Calculated properties

With r2SCAN+rVV10, we obtain for Na(H2SO4)3(HSO4) [#1] an average electron effective mass of 0.57 m_0.
With HSE, we obtain for Mn3O2F4 [#5] a computed bandgap E_g for a single spin orientation of 5.97 eV.